compound & space group & functional & remark & maximum zone-center phonon frequency (no LO-TO splitting) [cm-1] \\
\hline
InMn & Pm$\bar{3}$m & HSE06 & not the ground state; without LO-TO splitting & 144 \\